| compound | symmetry | case | functional | remark | result |
|---|---|---|---|---|---|
| As4Mg | P4_12_12, tetragonal | S atom occupying an As lattice site (SAs), site 8b at 0.02 0.9 0.13, in the growth that favours it most | r²SCAN with HSE06 band edges | - | formation energy with the Fermi level at midgap 1.75 eV |
| Y2O2(CN2) | P-3m1 | (0001) surface, ending in O over Y, from the bulk band edges | HSE06 | - | electron affinity χ 1.58 eV |
| Cu2GaBSe4 | I-4 | (110) surface, ending in CuBSe2 over Se, from the bulk band edges | HSE06 | - | electron affinity χ 3.61 eV |
| MgCd3Te4 | P-43m | In on Cd's site, in the growth that favours it most | r²SCAN+rVV10 with HSE06 band edges | further charges may be stable | E_f(q = +1, EF = E_VBM) -0.93 eV; E_f(q = -1, EF = E_VBM) 2.94 eV |